DFT results

BEEF-vdW predicts that MnSnS4 (P2/m) (spins ferromagnetic) has a net magnetic moment μ of 0.5 μB/atom.

mBJ predicts that cubic perovskite thallium manganese fluoride (+2% uniaxial strain along [001], other dimensions held) has a net magnetic moment μ of 0.0 μB/atom.

r²SCAN gives MnV2S2Se2 (C2/m) (spins parallel) a net magnetic moment μ of 0.8 μB/atom.

rVV10 gives C20H16Br4FeS8Se8 (P-1) (+0.5% uniaxial strain along [010]) a net magnetic moment μ of 0.1 μB/atom.

DFT-LDA gives TlCrF6 (R-3) (-0.75% biaxial strain in the (0001) plane) a net magnetic moment μ of 0.4 μB/atom.

r2SCAN+rVV10 predicts that CoPtPdCu (F-43m) has a net magnetic moment μ of 0.7 μB/atom.

GGA-PBEsol gives VGeO4 (I41md) a net magnetic moment μ of 0.2 μB/atom.

SOGGA11 predicts that MnPt7 (I4/mmm) (+2.25% uniaxial strain along [001], other dimensions held) has a net magnetic moment μ of 0.0 μB/atom.

AM05 gives CsVSe2 (C2/c) (spins ferromagnetic) a net magnetic moment μ of 0.1 μB/atom.

r²SCAN gives V5Te4 (I4/m) (+2.25% shear strain between [001] and [110]) (remark: doubtful: the cells may be in different spin or electronic states, so their differences needn't come from the stated change) a net magnetic moment μ of 0.2 μB/atom.

WC predicts that CrNi5Cu2 (I4/mmm) has a net magnetic moment μ of 0.2 μB/atom.

WC gives V2MoS4Se2 (P3m1) a net magnetic moment μ of 0.2 μB/atom.

MGGAC gives YFe2Ge2 (I4/mmm) a net magnetic moment μ of 1.1 μB/atom.

r2SCAN-L predicts that Ni7Ge (P-6m2) has a net magnetic moment μ of 0.3 μB/atom.

LAK gives ScCrO4 (Cmcm) a net magnetic moment μ of 0.2 μB/atom.

PBEsol+SOC gives MgReS4 (Cmmm) a net magnetic moment μ of 0.1 μB/atom.

MS1 predicts that Mn2PdNi6 (C2/m) has a net magnetic moment μ of 1.3 μB/atom.

DFT-LDA gives Rh3Co (P6_3/mmc) a net magnetic moment μ of 0.7 μB/atom.

SCAN+rVV10 gives Cs3FeS4 (I4/mmm) (remark: not the ground state) a net magnetic moment μ of 0.6 μB/atom.

MGGAC gives HfZrVSe6 (R3) a net magnetic moment μ of 0.1 μB/atom.

r²SCAN predicts that BeMn4Se3Te2 (Imm2) (remark: not the ground state) has a net magnetic moment μ of 2.0 μB/atom.

mBEEF gives CrPd9Au2 (I4/mmm) (I4/mmm order with 67% unlike pairs) (remark: doubtful) a net magnetic moment μ of 0.2 μB/atom.

GGA-PBEsol gives VPd5 (Cmmm) (-2.4% biaxial strain in the (100) plane) a net magnetic moment μ of 0.1 μB/atom.

PBEsol+SOC predicts that Mn2Rh3Sb (P-3m1) has a net magnetic moment μ of 1.6 μB/atom.

r²SCAN gives chromium(II) bromide (Cmc2_1) (remark: not the ground state) a net magnetic moment μ of 1.3 μB/atom.

r²SCAN predicts that Ti2FePtNi4Pd4 (P1) (on the lattice of Mn2FePtNi4Pd4) has a net magnetic moment μ of 0.4 μB/atom.